DFT results

r²SCAN gives an In atom (bonded to 6 O; to 5 O without the defect; 3.02 Å from the defect) at an O vacancy (charge 0; the missing O was bonded to 3 In; nearest metals In at 1.9 Å, In at 1.9 Å, In at 2.5 Å, In at 3.0 Å and Ga at 3.4 Å) in amorphous In-Ga-Zn-O (In:Ga:Zn = 3:2:1) (remark: not checked against measurements; a learned potential made the glass; with the core hole its sign may differ) an initial-state In 1s binding-energy shift (relative to its element's mean in the defect-free film) of 0.06 eV and an initial-state In 1s binding-energy shift (relative to the same atom without the defect) of -0.13 eV. r²SCAN predicts that an In atom (bonded to 5 O; 3.97 Å from the defect) at an O vacancy (charge +2; the missing O was bonded to 3 In and 1 Ga; nearest metals In at 2.4 Å, Ga at 2.5 Å, In at 2.5 Å, In at 2.6 Å and Ga at 3.3 Å) in non-crystalline In-Ga oxide of metal composition In:Ga = 2:1 (remark: not checked against measurements; a learned potential made the glass; includes a lasting rearrangement of the glass; without the cell's charged background, about 0.2 eV higher per unit of positive charge; with the core hole its sign may differ) has an initial-state In 1s binding-energy shift (relative to its element's mean in the defect-free film) of 0.21 eV and an initial-state In 1s binding-energy shift (relative to the same atom without the defect) of -0.07 eV. r²SCAN gives an In atom (bonded to 5 O; 3.94 Å from the defect) at an O vacancy with one H 2.7 Å away (charge -1; as H on metal; the missing O was bonded to 3 In; the metals nearest to the vacant site are Ga at 1.6 Å, In at 2.1 Å, In at 2.1 Å, In at 2.2 Å and In at 3.9 Å) in amorphous In-Ga-Zn-O (In:Ga:Zn = 10:1:1) (remark: not checked against measurements; a learned potential made the glass; it may ionize in a larger cell; metals trap two of the electrons, and in HSE06 such forms are almost never as stable as charge +1; without the cell's charged background, about 0.2 eV higher per unit of positive charge; with the core hole its sign may differ) an initial-state In 1s binding-energy shift (relative to its element's mean in the defect-free film) of 0.30 eV and an initial-state In 1s binding-energy shift (relative to the same atom without the defect) of -0.13 eV. r²SCAN predicts that an In atom (bonded to 5 O; to 4 O without the defect; 2.68 Å from the defect) at interstitial H (charge -1; as a hydroxyl; nearest metals Zn at 2.3 Å, Zn at 2.6 Å, In at 2.7 Å, In at 2.7 Å and In at 3.0 Å) in amorphous In-Zn oxide (In:Zn = 5:1) (remark: not checked against measurements; a learned potential made the glass; it may ionize in a larger cell; metals trap two of the electrons, and in HSE06 such forms are almost never as stable as charge +1; includes a lasting rearrangement of the glass; without the cell's charged background, about 0.2 eV higher per unit of positive charge; with the core hole its sign may differ) has an initial-state In 1s binding-energy shift (relative to its element's mean in the defect-free film) of 0.08 eV and an initial-state In 1s binding-energy shift (relative to the same atom without the defect) of 0.11 eV. r²SCAN gives an In atom (bonded to 5 O; 3.86 Å from the defect) at an O vacancy holding one H (charge +1; as H on metal; the missing O was bonded to 2 In, 1 Ga and 1 Zn; nearest metals Ga at 2.1 Å, In at 2.2 Å, Zn at 2.3 Å, In at 2.9 Å and Ga at 3.5 Å) in amorphous In-Ga-Zn-O (In:Ga:Zn = 2:3:1) (remark: not checked against measurements; a learned potential made the glass; without the cell's charged background, about 0.2 eV higher per unit of positive charge; with the core hole its sign may differ) an initial-state In 1s binding-energy shift (relative to its element's mean in the defect-free film) of -0.23 eV and an initial-state In 1s binding-energy shift (relative to the same atom without the defect) of -0.04 eV. r²SCAN gives an In atom (bonded to 6 O; to 5 O without the defect; 3.23 Å from the defect) at interstitial H (charge -1; as a hydroxyl; nearest metals In at 2.5 Å, In at 2.5 Å, In at 2.6 Å, In at 2.8 Å and In at 3.2 Å) in non-crystalline In-Ga oxide of metal composition In:Ga = 3:1 (remark: not checked against measurements; a learned potential made the glass; metals trap two of the electrons, and in HSE06 such forms are almost never as stable as charge +1; includes a lasting rearrangement of the glass; without the cell's charged background, about 0.2 eV higher per unit of positive charge; with the core hole its sign may differ) an initial-state In 1s binding-energy shift (relative to its element's mean in the defect-free film) of -0.22 eV and an initial-state In 1s binding-energy shift (relative to the same atom without the defect) of -0.27 eV.